## SrLaAlTiO6 (space group No. 216), (110) slab
DFT (r2SCAN) results
ionization energy: 6.46 eV

## As2TeS2 (space group No. 36), (010) slab
r2SCAN+rVV10 results
ionization energy: 5.17 eV

## CaAlSi4N7 (space group No. 186), (11-20) slab
DFT (r2SCAN) results
ionization energy: 5.90 eV

## GdBrF (space group P63mc), (21-30) surface
r2SCAN+rVV10 results
ionization energy: 3.45 eV

## magnesium polonide (space group No. 216), (110) slab
r2SCAN+rVV10 results
ionization energy: 5.66 eV

## Bi2Tc2O7 (space group No. 46), (100) slab
DFT (r2SCAN) results
ionization energy: 4.76 eV

## stishovite (silica) (space group No. 136), (100) slab
DFT (r2SCAN) results
ionization energy: 8.93 eV
experiment: SiO2 (amorphous): ionisation energy = 9.4 eV

## LiLa4AlTiO10 (space group No. 36), (010) slab
DFT (r2SCAN) results
ionization energy: 4.50 eV

## zirconium dioxide (space group No. 205), (111) slab
DFT (r2SCAN) results
ionization energy: 7.37 eV

## Be2SiO4 (space group I-42d), (110) surface
DFT (r2SCAN) results
ionization energy: 8.90 eV

## beta-strontium bromide, (111) slab
DFT (r2SCAN) results
ionization energy: 7.09 eV

## BNO4 (space group No. 4), (101) slab
r2SCAN+rVV10 results
ionization energy: 8.04 eV

## TlAgS2 (space group No. 13), (110) slab
DFT (r2SCAN) results
ionization energy: 4.96 eV

## double perovskite Ca2FeOsO6 (space group P21/c), (11-3) surface
r2SCAN+U results
ionization energy: 4.91 eV

## Be4SiN4 (space group No. 10), (10-1) slab
DFT (r2SCAN) results
ionization energy: 4.31 eV

## RbPO3 (space group C2/c), (111) surface
DFT (r2SCAN) results
ionization energy: 6.76 eV